We ran harmonic transition-state theory on optB88-vdW//rev-vdW-DF2 on breakdown of CH3C(C)CHC(C)CH3* into CH3C(C)CH* and CH3CC* on an Ru(0001) surface carrying a preadsorbed O layer of 9.8 atoms per nm² (lateral cell area: 1.02 nm²) (remark: the same calculation in rev-vdW-DF2 missed its lab check on clean surfaces' barriers; the barrier may be too high, as the path starts above the reactants' lowest state) and found that its log10(kf/s⁻¹) at 200 °C is -16.2, its log10(kf/s⁻¹) at 300 °C is -11.2, its log10(kf/s⁻¹) at 400 °C is -7.6 and its 300 °C reverse rate constant per site at unit coverages, log10(k/s⁻¹) is 0.3.

We ran harmonic transition-state theory on rev-vdW-DF2 on the reaction C2H5* → CH3CH* + H* on Mo(111) (remark: this method missed its lab check on barriers) and found that its log10(kf/s⁻¹) at 200 °C is 6.6, its log10(kf/s⁻¹) at 300 °C is 7.7, its log10(kf/s⁻¹) at 400 °C is 8.5 and its 300 °C reverse rate constant per site at unit coverages, log10(k/s⁻¹) is 5.9.

When the reaction CH2CO* + O* → CHCO* + OH* on Rh(111) is calculated with harmonic transition-state theory on RPBE//rev-vdW-DF2 (remark: a lower path, on which other bonds change too, may exist), the log10 of the forward rate constant in s⁻¹ at 200 °C, per site at unit coverages is 1.1, the log10 of the forward rate constant in s⁻¹ at 300 °C, per site at unit coverages is 3.4, the log10 of the forward rate constant in s⁻¹ at 400 °C, per site at unit coverages is 4.9 and the 300 °C reverse rate constant per site at unit coverages, log10(k/s⁻¹) is 2.4.

We ran harmonic transition-state theory on rev-vdW-DF2 on COH* → CO* + H* on Ir(211) (remark: this method missed its lab check on barriers) and found that its log10(kf/s⁻¹) at 200 °C is 10.1, its log10(kf/s⁻¹) at 300 °C is 10.6, its log10(kf/s⁻¹) at 400 °C is 10.9 and its 300 °C reverse rate constant per site at unit coverages, log10(k/s⁻¹) is -1.1.

When Al(CH3)2Cl(ads) → Al(CH3)Cl(ads) + CH3(ads) on γ-TiAl(110) with Al termination is calculated with harmonic transition-state theory on r2SCAN+rVV10//rev-vdW-DF2 (remark: the same calculation in rev-vdW-DF2 missed its lab check on barriers; the slab's lower magnetic state isn't used), the log10(kf/s⁻¹) at 200 °C is 11.5, the log10(kf/s⁻¹) at 300 °C is 11.7, the log10(kf/s⁻¹) at 400 °C is 11.9, the 300 °C reverse rate constant per site at unit coverages, log10(k/s⁻¹) is 11.1 and the log10 of the reaction probability per gas-surface collision at 300 °C is 0.0.